r2SCAN+rVV10 run on Mg+Ti co-substituted rocksalt Al₀.₆₇Sc₀.₃₃N (cation-site fractions: 4.17% Mg, 4.17% Ti), zero stress, one Al₂₈Sc₁₆Ti₂Mg₂N₄₈ special quasirandom structure (SQS) finished: effective coordination number of Ti = 5.8, mean bond length of Ti = 2.073 Å, effective coordination number of N = 5.8, mean bond length of N = 2.103 Å
r2SCAN+rVV10 run on anatase TiO2 with 1 Y for Ti and 1 interstitial Li in 16 formula units, lowest arrangement found, stress-free, space group P1 (remark: not checked against measurements) finished: effective coordination number of Ti = 5.8, largest displacement of Ti from its ideal site = 0.16 Å, largest displacement of O from its ideal site = 0.33 Å, mean bond length of Li = 1.943 Å, shortest bond of Li = 1.906 Å, effective coordination number of Li = 4.6